{"formula": "monoclinic HfZrTiNi₂Pd₂As₄", "sg": "Pm, #6", "xc": "r²SCAN", "stiffness coefficient c11 [GPa]": 202, "stiffness coefficient c12 [GPa]": 108, "stiffness coefficient c13 [GPa]": 93.1, "stiffness coefficient c22 [GPa]": 208, "stiffness coefficient c23 [GPa]": 107, "stiffness coefficient c33 [GPa]": 264}
{"formula": "hexagonal Ti₃Ni₂Zn₃", "sg": "P-62m, #189", "xc": "r²SCAN", "stiffness coefficient c11 [GPa]": 216, "stiffness coefficient c12 [GPa]": 104, "stiffness coefficient c13 [GPa]": 102, "stiffness coefficient c33 [GPa]": 187, "stiffness coefficient c44 [GPa]": 63.8}